DFT results

Formula & Symmetry & System & Functional & Result \\
\hline
wurtzite cadmium sulfide & - & $\mathrm{C_{S}}$ defect & DD-RSH-CAM & nearest-neighbour C–S distance, charge state +3 1.58 Å; displacement of C from the lattice site in charge state +3 1.43 Å; nearest-neighbour C–S distance, charge state +2 1.67 Å; displacement of C from the lattice site in charge state +2 2.41 Å; nearest-neighbour C–Cd distance, charge state 0 2.28 Å; displacement of C from the lattice site in charge state 0 0.06 Å \\
rhombohedral molybdenum disulfide & - & $\mathrm{C_{Mo}}$ defect & HSE06 & nearest-neighbour C–S distance, charge state 0 1.83 Å; displacement of C from the lattice site in charge state 0 0.90 Å; nearest-neighbour C–S distance, charge state -1 1.82 Å; displacement of C from the lattice site in charge state -1 0.85 Å; nearest-neighbour C–S distance, charge state -2 1.82 Å; displacement of C from the lattice site in charge state -2 0.81 Å \\
2H-tungsten disulfide & P6$_3$/mmc & $\mathrm{C_{i}}$ defect & HSE06 & nearest-neighbour C–S distance, charge state 0 1.64 Å; nearest-neighbour C–S distance, charge state -1 1.66 Å; nearest-neighbour C–S distance, charge state -2 1.68 Å \\
1T-hafnium disulfide & P$\bar{3}$m1 & $\mathrm{C_{i}}$ defect & r2SCAN+rVV10 & nearest-neighbour C–S distance, charge state +4 1.71 Å; nearest-neighbour C–S distance, charge state +2 1.54 Å; nearest-neighbour C–S distance, charge state +1 1.59 Å; nearest-neighbour C–S distance, charge state -1 1.66 Å; nearest-neighbour C–S distance, charge state -2 1.69 Å \\